Computed values

Tl2U2S5 (Cmce); r2SCAN+rVV10; nearest neighbours (U–S) 2.69 Å; nearest neighbours (Tl–S) 3.14 Å